Computed values

HSE06 predicts that pyrochlore Hf<sub>2</sub>La<sub>2</sub>O<sub>7</sub> (space group Fd-3m) has an E<sub>f</sub> of -3.7 eV atom⁻¹.
r2SCAN predicts that an Y<sub>2</sub>Se<sub>3</sub>(103) slab (space group Fddd) has a surface energy γ of 0.5 J/m².
an optimally tuned hybrid with spin-orbit coupling and HSE06's permittivity gives CuNaO<sub>2</sub> (space group C2/m) (permittivity: HSE06) a computed band gap E<sub>g</sub> of 2.8 eV.
HSE06 gives CaSc2F8 (space group I-42m) a computed min. direct gap of 9.06 eV.
r2SCAN+U gives MnZnMg<sub>14</sub>O<sub>16</sub> (space group P4/mmm) a magnetic moment per atom of 0.0 Bohr magnetons per atom.
r2SCAN gives CdSc<sub>2</sub>H<sub>2</sub> (space group I4/mmm) an E<sub>f</sub> of -0.6 eV atom⁻¹.
r2SCAN predicts that an Al<sub>2</sub>CaAs<sub>2</sub>O<sub>7</sub>(0001) slab (space group R32) (remark: may be polar) has a surface energy γ of 2.1 J/m².
r2SCAN+rVV10 gives ordered Cd<sub>0.875</sub>Zn<sub>0.125</sub>Te (space group F-43m) an E<sub>f</sub> of -0.5 eV atom⁻¹.
r2SCAN+rVV10 predicts that PdZnTeO<sub>6</sub> (space group P4<sub>2</sub>nm) has a V/N of 11 Å³/atom.
r2SCAN+rVV10 predicts that CaY2Te4 (space group P2/m) has a V/N of 34 Å³/atom.
r2SCAN predicts that Ba3Sc2O6 (space group I4/mmm) has a V/N of 17 Å³/atom.
r2SCAN gives a Sn<sub>2</sub>GaFe<sub>3</sub>(0001) slab (space group P6/mmm) an E<sub>vac</sub> − E<sub>F</sub> of 4.8 eV.
r2SCAN predicts that a Pt<sub>4</sub>Mg<sub>2</sub>Si<sub>3</sub>(150) slab (space group Cmce) has an E<sub>vac</sub> − E<sub>F</sub> of 4.5 eV.
r2SCAN+U gives WHgO<sub>4</sub> (space group C2/c) a computed min. direct gap of 3.08 eV.
diffusion Monte Carlo on cohesion (with LDA's fixed nodes, against r2SCAN) gives SrMg2Sb2 (space group P-3m1) a ΔE<sub>coh</sub> (DMC − DFT) of -0.09 eV atom⁻¹.
r2SCAN+rVV10 predicts that MnC6O2N6H8 (space group C2/m) has a largest atom-resolved magnetic moment of 4.20 Bohr magnetons, a net magnetization of 0.00 T and a magnetic energy difference ΔE = E<sub>other</sub> − E<sub>FM</sub> (lowest-energy other order) of -1 meV per magnetic atom.